DFT results

At the r2SCAN+rVV10 level, Y3MgN (Pm-3m) shows a ΔEf of -0.9 eV atom⁻¹.
At the r2SCAN+rVV10 level, Pb3I2Br4 (P-3m1) shows a ΔEf of -0.9 eV atom⁻¹.
According to PBEsol, Ta2MoRe (Fm-3m) has a ΔEf of -0.3 eV atom⁻¹.
According to r2SCAN+D4, SiAsCl (Pnnm) has a ΔEf of -0.6 eV atom⁻¹.
According to r2SCAN, Rb7CaLu6F27 (R3) has a ΔEf of -3.9 eV atom⁻¹.
According to r2SCAN, CsCo2NbS6 (C2) has a ΔEf of -0.9 eV atom⁻¹.
According to r2SCAN, KThP3O10 (P212121) has a ΔEf of -2.8 eV atom⁻¹.
At the r2SCAN+rVV10 level, Cs2AgAuI4 (Cm) shows a ΔEf of -0.9 eV atom⁻¹.
At the PBE level, Zr2SbI2 (P-3m1) shows a ΔEf of -0.7 eV atom⁻¹.
At the r2SCAN level, BaLa2O4 (Fd-3m) shows a ΔEf of -3.4 eV atom⁻¹.
At the r2SCAN level, Rh5CdZnIn37 (P1) shows a ΔEf of -0.2 eV atom⁻¹.
At the r2SCAN level, TlAsTe2 (P2/c) shows a ΔEf of -0.1 eV atom⁻¹.
According to r2SCAN+rVV10, NaPt2S3 (R-3m) has a ΔEf of -0.7 eV atom⁻¹.
At the r2SCAN+rVV10 level, YOBr (R-3m) shows a ΔEf of -3.2 eV atom⁻¹.
At the r2SCAN level, ordered Ta0.75Nb0.25C (R-3m) shows a ΔEf of -0.7 eV atom⁻¹.
According to r2SCAN+rVV10, Mg(ClO2)2 (Ccce) has a ΔEf of -0.7 eV atom⁻¹.